With SevenNet-0 (machine-learned potential), we obtain for TiNiSi4 (space group P4/mmm) a Hill shear modulus of 36.15 GPa, an aggregate Young's modulus Y (VRH) of 99.60 GPa, an elastic stiffness coefficient c11 of 161.8 GPa, an elastic stiffness coefficient c12 of 109.4 GPa, an elastic stiffness coefficient c13 of 117.6 GPa and an elastic stiffness coefficient c33 of 229.4 GPa.
Calculations on AgHg2InTe2Se2 (space group Fmm2, no. 42) with DFT-LDA yield a Hill shear modulus of 14.64 GPa, an aggregate Young's modulus Y (VRH) of 40.16 GPa, a max. Γ phonon freq. (computed cell) of 194.8 1/cm, a Poisson's ratio from the Hill-averaged bulk and shear moduli of 0.372, a longitudinal sound speed in the polycrystalline material of 3.172 km/s and a v_t (polycrystal) of 1.433 km/s.
In experiments on CuInTe2 (chalcopyrite, I-42d), the Young's modulus is 64 GPa (ultrasound). Calculations on CuAu-ordered CuInTe2 (space group P-4m2) with PET-OMAD-S (machine-learned potential) yield a Hill shear modulus of 17.44 GPa, an aggregate Young's modulus Y (VRH) of 46.70 GPa, an elastic stiffness coefficient c11 of 77.15 GPa, an elastic stiffness coefficient c12 of 25.48 GPa, an elastic stiffness coefficient c13 of 42.40 GPa and an elastic stiffness coefficient c33 of 60.98 GPa.
With MACE-MPA-0 (machine-learned potential), we obtain for hafnium zirconium boride (HfZr2B6) (space group P6/mmm, no. 191) a Hill shear modulus of 221.2 GPa, an aggregate Young's modulus Y (VRH) of 514.6 GPa, an elastic stiffness coefficient c11 of 553.5 GPa, an elastic stiffness coefficient c12 of 80.20 GPa, an elastic stiffness coefficient c13 of 147.7 GPa and an elastic stiffness coefficient c33 of 434.4 GPa.
Calculations on YZnAsS (space group R-3m, no. 166) with rVV10 yield a Hill shear modulus of 20.81 GPa, an aggregate Young's modulus Y (VRH) of 56.30 GPa, an elastic stiffness coefficient c11 of 94.02 GPa, an elastic stiffness coefficient c12 of 51.73 GPa, an elastic stiffness coefficient c13 of 48.69 GPa and an elastic stiffness coefficient c33 of 88.23 GPa.
Calculations on Cs2NaInCl4 (space group P2/m) with SevenNet-l3i5 (machine-learned potential) yield a Hill shear modulus of 5.63 GPa, an aggregate Young's modulus Y (VRH) of 15.15 GPa, a Poisson's ratio from the Hill-averaged bulk and shear moduli of 0.345, a longitudinal sound speed in the polycrystalline material of 2.753 km/s, a v_t (polycrystal) of 1.338 km/s and a Debye temperature derived from elastic moduli of 135.6 K.
Calculations on ordered Sn0.2Ge0.4Si0.4 (space group R3m, no. 160) with PET-OMAD-S (machine-learned potential) yield a Hill shear modulus of 35.23 GPa, an aggregate Young's modulus Y (VRH) of 89.36 GPa, an elastic stiffness coefficient c11 of 115.6 GPa, an elastic stiffness coefficient c12 of 39.70 GPa, an elastic stiffness coefficient c13 of 35.06 GPa and an elastic stiffness coefficient c33 of 127.5 GPa.
Calculations on zirconium tantalum nitride (Zr3TaN) (space group Pm-3m, no. 221) with PET-OMAD-S (machine-learned potential) yield a Hill shear modulus of 62.09 GPa, an aggregate Young's modulus Y (VRH) of 163.4 GPa, an elastic stiffness coefficient c11 of 207.6 GPa, an elastic stiffness coefficient c12 of 118.3 GPa, an elastic stiffness coefficient c44 of 77.45 GPa and a Poisson's ratio from the Hill-averaged bulk and shear moduli of 0.316.
Calculations on In3Al2P2Sb3 (space group R3m, no. 160) with GGA-PBEsol yield a Hill shear modulus of 23.58 GPa, an aggregate Young's modulus Y (VRH) of 61.36 GPa, an elastic stiffness coefficient c11 of 82.06 GPa, an elastic stiffness coefficient c12 of 35.70 GPa, an elastic stiffness coefficient c13 of 30.62 GPa and an elastic stiffness coefficient c33 of 106.6 GPa.
With PET-MAD-S 1.6+D3(BJ) (machine-learned potential), we obtain for zinc aluminum zirconium nitride (ZnAl2ZrN4) (space group Pm, no. 6) a Hill shear modulus of 79.10 GPa, an aggregate Young's modulus Y (VRH) of 207.1 GPa, a Poisson's ratio from the Hill-averaged bulk and shear moduli of 0.309, a longitudinal sound speed in the polycrystalline material of 7.828 km/s, a v_t (polycrystal) of 4.117 km/s and a Debye temperature derived from elastic moduli of 601.1 K.
Calculations on In2GaAl2Sb5 (space group I-4m2) with PET-MAD-S 1.6 (machine-learned potential) yield a Hill shear modulus of 23.69 GPa, an aggregate Young's modulus Y (VRH) of 60.74 GPa, an elastic stiffness coefficient c11 of 82.83 GPa, an elastic stiffness coefficient c12 of 20.34 GPa, an elastic stiffness coefficient c13 of 36.12 GPa and an elastic stiffness coefficient c33 of 67.13 GPa.
Calculations on HfZr2Ti3Nb3Ga3 (space group Cmm2, no. 35) with PET-OMAD-S (machine-learned potential) yield a Hill shear modulus of 27.40 GPa, an aggregate Young's modulus Y (VRH) of 76.17 GPa, a max. Γ phonon freq. (computed cell) of 240.9 1/cm, a ΔE_mix vs. P4mm HfTiNbGa and P4mm ZrTiNbGa of 0.041 meV per atom, a Poisson's ratio from the Hill-averaged bulk and shear moduli of 0.390 and a longitudinal sound speed in the polycrystalline material of 4.398 km/s.
Calculations on WPt2Ni intermetallic (space group Pmmm, no. 47) with EAM (force field) yield a Hill shear modulus of 51.66 GPa, an aggregate Young's modulus Y (VRH) of 143.2 GPa, a Poisson's ratio from the Hill-averaged bulk and shear moduli of 0.386, a longitudinal sound speed in the polycrystalline material of 3.936 km/s, a v_t (polycrystal) of 1.697 km/s and a Debye temperature derived from elastic moduli of 233.3 K.
With GGA-PBEsol, we obtain for magnesium cadmium zinc oxide (Mg2CdZnO4) (space group P-4m2, no. 115) a Hill shear modulus of 33.76 GPa, an aggregate Young's modulus Y (VRH) of 92.69 GPa, an elastic stiffness coefficient c11 of 187.8 GPa, an elastic stiffness coefficient c12 of 68.54 GPa and an elastic stiffness coefficient c13 of 111.0 GPa.
Calculations on BaScPt2Zn intermetallic (space group I-4m2, no. 119) with SevenNet-0 (machine-learned potential) yield a Hill shear modulus of 20.12 GPa, an aggregate Young's modulus Y (VRH) of 54.83 GPa, an elastic stiffness coefficient c11 of 87.83 GPa, an elastic stiffness coefficient c12 of 52.92 GPa, an elastic stiffness coefficient c13 of 57.48 GPa and an elastic stiffness coefficient c33 of 86.85 GPa.
With PET-MAD-S 1.6 (machine-learned potential), we obtain for TiWGe2Si2 (space group F222) a Hill shear modulus of 116.8 GPa, an aggregate Young's modulus Y (VRH) of 279.1 GPa, a Poisson's ratio from the Hill-averaged bulk and shear moduli of 0.195, a longitudinal sound speed in the polycrystalline material of 6.095 km/s, a v_t (polycrystal) of 3.753 km/s and a Debye temperature derived from elastic moduli of 506.1 K.